First-principles data

1. germanium(II) selenide, 2D sheet: HSE06@PBE ionization potential 4.78 eV
2. L12 Tl3La (space group Pm-3m, no. 221): PET-OMat-S (machine-learned potential) average volume per atom 29.5 Å³/atom
3. As2Sb2SeTe5 (space group Pm), +1% biaxial strain in the (001) plane, other dimensions held: PBE+D3(BJ) (remark: doubtful: the k-points may have missed a band edge, or a crossing of bands) calculated direct band gap 0.280 eV
4. TiCrCN (space group P4/mmm, no. 123): DFT (LDA) (remark: not the ground state) density of electronic states g(E) within roughly 0.2 eV on either side of the Fermi level 0.775 states/eV per atom, average vF 3.059 10⁵ m/s, spin polarization ratio near the Fermi energy 44.25 %, largest local magnetic moment (spin contribution) 1.460 μ_B